Simulation summary

crystal; symmetry; system; functional; result
tungsten vanadium nitride W3VN4; P3m1, No. 156; -; GGA-PBEsol; lowest Γ-point phonon frequency excluding acoustic modes (imaginary reported as negative) 33.86 1/cm
In-Pd-Ni compound In2PdNi; P4/mmm, No. 123; lattice parameters set to Mg2PdNi values; GGA-PBEsol; computed band-gap energy 0.00 eV
MAX-phase Mo2GaC; -; -; HSEsol; N(E) within ~0.2 eV of EF 0.427 states/eV per atom
ordered Ga0.5Al0.5As; P3m1, No. 156; ε_biax = +1.5% in the (0001) plane; SCAN; V/N 23.4 Å³ per atom
SrCaTiPtO6; I-4, No. 82; -; HSE; V/N 11.6 Å³ per atom
rocksalt SnAs; Fm-3m, No. 225; pressurized to 3 GPa; SCAN; "N(E) within ~0.2 eV of EF 0.284 states/eV per atom; mean Fermi velocity ⟨vF⟩ 16.34 10⁵ m/s"
Y-Cu-In compound YCuIn3; I4mm, No. 107; -; r2SCAN+SOC; formation energy -0.36 eV/atom
nickel tungsten fluoride NiWF6; R-3, No. 148; -; GGA-PBEsol; incompressibility 29 GPa